Computed values

β-Ga₂O₃ (space group C2/m, No. 12), Cl_O-Mg_Ga complex, charge +1, spin 1/2, on the O site with 3 Ga at a mean 1.91 Å and the Ga site with 6 O at a mean 2.00 Å, about C1 symmetry, nucleus: Ga with 4 O at 1.81 to 1.92 Å, 1.92 Å from the atom with the most spin
functional: PBEsol on HSE06 geometries
e²qQ/h for ⁶⁹Ga: 22.0 MHz
N↑ − N↓ in the atom's Voronoi cell: -0.003 electrons

wurtzite GaN (space group P63mc), interstitial Au, charge +2, spin 1/2, about Cs symmetry, nucleus: Ga with 4 N at 1.88 to 2.22 Å, 1 Au at 2.33 Å and 3 Ga at 2.57 to 2.73 Å, part of the defect, 3.54 Å from the atom with the most spin
functional: r2SCAN on HSE06 geometries
e²qQ/h for ⁶⁹Ga: -48.5 MHz
N↑ − N↓ in the atom's Voronoi cell: -0.001 electrons

InGaZnO4 (space group P2/m), Tc on Ga's site, Ga and Zn ordered in rows, charge 0, spin 2, about Cs symmetry, nucleus: Ga with 5 O at 1.84 to 2.23 Å, 3.41 Å from the atom with the most spin, mean of 2 alike
functional: HSE06
e²qQ/h for ⁶⁹Ga: 16.4 MHz
asymmetry parameter of the electric-field-gradient (EFG) tensor: 0.43
N↑ − N↓ in the atom's Voronoi cell: 0.012 electrons
l = 0 projected spin population in the atom's PAW sphere: 0.006 electrons
atomic p spin population ρ_p (PAW sphere): 0.006 electrons
d-orbital spin population in the atom's PAW sphere: 0.003 electrons

4H-SiC, Ga_Si-Mg_Si complex, 4H polytype, charge 0, spin 3/2, on the hexagonal site of Si and the quasi-cubic site of Si, about Cs symmetry, nucleus: Ga with 4 C at 1.99 Å, part of the defect, 1.99 Å from the atom with the most spin
functional: HSE06
e²qQ/h for ⁶⁹Ga: 9.77 MHz
asymmetry parameter of the electric-field-gradient (EFG) tensor: 0.13
N↑ − N↓ in the atom's Voronoi cell: 0.008 electrons
l = 0 projected spin population in the atom's PAW sphere: -0.005 electrons
atomic p spin population ρ_p (PAW sphere): 0.004 electrons
d-orbital spin population in the atom's PAW sphere: 0.014 electrons